Simulation summary

At the a fit to the RPA's screening (on r2SCAN's bands) level, Ca$_{3}$UO$_{6}$ in R-3 shows a screening parameter of 1.38 Å⁻¹.

At the a fit to the RPA's screening (on r2SCAN's bands) level, CdGaON in Pca21 shows a screening parameter of 1.35 Å⁻¹.

At the a fit to the RPA's screening (on r2SCAN's bands) level, AgCdGaTe$_{3}$ in Cc shows a screening parameter of 1.15 Å⁻¹.

At the a fit to the RPA's screening (on r2SCAN's bands) level, 2H-WSe$_{2}$ shows a screening parameter of 1.34 Å⁻¹.